DFT results

[DFT-r2SCAN] C3MnSc3 (#63): magnetic moment per atom = 0.0 Bohr magnetons per atom
[r2SCAN+rVV10] ordered HgTe0.5Se0.25S0.25 (#82): ΔE_f = -0.2 eV/atom
[DFT-r2SCAN] BiSc4Te3 (I4/mmm): elongation ratio of the Wulff shape = 1, Wulff shape flatness = 1.168, Wulff area fraction of the main facet family = 63 %, weighted surface energy γ̄ (Wulff shape) = 0.40 J m⁻², formation energy of a 5-nanometer particle = -1.071 eV/atom, Wulff shape sphericity Ψ = 0.80
[DFT-r2SCAN] B3Ru2 (#194): ρ = 8.33 g/cm^3, E_hull (compound itself excluded from the hull) = -28 meV per atom, cohesive energy = 6.59 eV/atom, electronic density of states at the Fermi level N(E_F) = 0.19 per eV per atom [lab value: density = 8.32 g/cm³ (hexagonal, theoretical density)]
[r2SCANh] Bi11O48PSc12 (#5): ΔE_f = -2.2 eV/atom
[DFT-r2SCAN] double perovskite barium magnesium tungstate (#225), (110)-oriented surface: ionization potential (IP) = 5.8 eV
[G0W0@r2SCAN] Na6O24P4Si2ZnZr3 (#1): computed minimum direct gap minus fundamental gap from G0W0, excluding exciton binding = 0.03 eV
[r2SCAN+rVV10] AsN3Zn2 (#36): computed E_g = 1.9 eV